Simulation summary

rutile germanium dioxide, silver replacing germanium (Ag_Ge), total spin moment of 2 μB in the -1 charge state and 1 μB in the -2 charge state | DD-r2SCAN | mass-weighted displacement ΔQ between the charge states (-1/-2): 1.24 amu^½ Å | largest displacement of an atom between the charge states (-1/-2): 0.13 Å
a-InGaZnO4, initially bare, with O swapped for 2 Br at 0.9 nm⁻², recoil ejection of ZnBr from the surface, outward normal kick, whole ZnBr moiety with shared ligands, anchored by 2 Zn-O, 1 Zn-Br and 1 Br-Zn bonds, Zn 1.53 Å below the highest atom, 1.16 nm² cell, 0 K | DFT (r2SCAN) (remark: a learned potential made the glass; on a coarse k-mesh that may miss the band edges) | theoretical band gap of the slab (before the kick): 1.95 eV
hydroxylated (-111) face of monoclinic-phase HfO2 bearing 2.3 terminal and 2.3 bridging OH groups per square nanometer, O atom (in H2O2Zr; bonded to H and Zr) of the adsorbed product of the step O-H* + O-Zr(OH)3* → (O)2Zr(OH)2* + H2O (earlier: ZrCl4 binds at O-H and loses Cl as HCl, then H2O replaces the grafted group's Cl with OH, releasing HCl (three times)), adsorption density 0.76 nm⁻² | r2SCAN ΔSCF on r2SCAN+rVV10 geometries (remark: its lab check passed, but had no case like this; the product may have lower forms) | core-level O 1s binding energy (from the vacuum level of the adsorbate-free surface, calibrated to one measured line): 537.01 eV | core-level O 1s binding-energy shift (relative to the substrate's own line): 1.80 eV | initial-state part of the O 1s shift (relative to the substrate's own line): 0.35 eV | final-state (screening) part of the O 1s shift (relative to the substrate's own line): 1.45 eV
cubic ZnS (F-43m) with Cl on 6.25% of the S sites (1.6×10²¹ cm⁻³), periodic array of neutral dopants, at the undoped r2SCAN lattice, no spin-orbit coupling | DFT (r2SCAN) (remark: not checked against measurements) | band velocity relative to the undoped band's (corrected for the array's band folding, at the Fermi surface): 1.01 | spectral weight kept by the unfolded band (at the Fermi surface): 78 % | share of the band on Cl (at the Fermi surface): 5.4 % | share of the band on the replaced atom before doping (at the Fermi surface): 3.3 %
H-terminated Si(100)-(2×1) (one H per dimer atom), etch step (*Si)2(*SiH)SiH + H(g) → (*Si)2SiH2 + *SiH• (H• breaking the Si-Si dimer bond; biaxially strained by +2%), in-plane cell area of 1.23 nm² | HSE06-D3(BJ)//r2SCAN+rVV10 with a ωB97M-V cluster correction (remark: not checked against measurements) | reaction energy (from the separated reactants to the product): -1.33 eV
F-43m AlSb with [Ge_Al] = 1.1×10²¹ cm⁻³ (6.25% of Al sites), neutral dopants in a periodic supercell, lattice constants fixed at the undoped r2SCAN+rVV10 values, without SOC | DFT (r2SCAN) (remark: not checked against measurements; the conduction band edge is ill-defined) | shift on doping of the lowest level into which the conduction band edge splits (minority spin): -0.375 eV | spectral weight of the lowest level into which the conduction band edge splits (minority spin): 25 % | shift on doping of the second-lowest level into which the conduction band edge splits (minority spin): 0.052 eV | spectral weight of the second-lowest level into which the conduction band edge splits (minority spin): 73 %
Mn substituting for Ti at the (113) twin boundary in C54 TiSi2, 1.4 solute atoms per nm², with a the shortest axis and c the longest | PBEsol + Landauer transport (remark: the same calculation in r2SCAN missed its lab check on pure metals' clean boundaries; what a magnetic solute adds depends strongly on the functional; the functionals differ on the solute's moment; may not be converged; its magnetic state is unsure) | specific resistance of one spin channel alone (spin up): 3.80 fΩ m² | specific resistance of one spin channel alone (spin down): 3.80 fΩ m²
reaction cyclo[C(CH3)(NCH3)N(CH3)SiH2]* → SiH2N(C(CH3)(NCH3))(CH3)* on Ni/Si-terminated NiSi(010) (axes b < a < c) | harmonic transition-state theory on r2SCAN+rVV10//rev-vdW-DF2 (remark: the same calculation in rev-vdW-DF2 missed its lab check on barriers; a bond is so stretched that an adsorbate may be little more than its pieces; the barrier may be far too high, as the path may not begin at the reactant's lowest pose; the path may not begin at the reactant's pose) | log10 of the forward rate constant in s⁻¹ (200 °C): 9.4 | log10 of the forward rate constant in s⁻¹ (300 °C): 10.1 | log10 of the forward rate constant in s⁻¹ (400 °C): 10.6